Simulation summary

crystal; space group; functional; CIELAB lightness L*; a*; yellowness (b*); CIELAB chroma C*
RhCu₅Zn₆; Cmmm; DFT (r2SCAN); 84; 4; 13; 14
Nd₃Ni₁₃B₂; P6/mmm; DFT (r2SCAN); 83; 0.00; 5; 5
Sr₂AuGa; P2₁/m; DFT (r2SCAN); 75; 7; 13; 15
V₃Co₃Ga₂; Pn3̄m; DFT (r2SCAN); 84; -1; 5; 5
HfVCr4; F-43m; DFT (r2SCAN); 86; 0.00; 2; 2
Li₆LaPd₂; P4/mmm; DFT (r2SCAN); 81; 3; 6; 7
La₄SbAs₂P; P2/m; r2SCAN+rVV10; 63; 5; -5; 7
Sr₂CuO₄; I4/mmm; DFT (r2SCAN); 67; 10; -5; 11
Sc₅Ni₂Ga₅; C2/m; DFT (r2SCAN); 77; -1; 0.00; 1
Cu₃SeS; P6₃mc; DFT (r2SCAN); 52; -10; -7; 13
Ca₅Ag₃; I4/mcm; DFT (r2SCAN); 88; 2; 5; 6
PdPt₂Ag; R3̄m; DFT (r2SCAN); 85; 1; 4; 4
CaSiB; P6̄m2; DFT (r2SCAN); 56; 3; -5; 6
TiTa₂Pt; Ama2; DFT (r2SCAN); 85; -2; 2; 3
Sr₃Au₄In; Immm; DFT (r2SCAN); 74; 3; 1; 3
Sr₂In₃Sn₂; C2/m; DFT (r2SCAN); 84; -1; 3; 4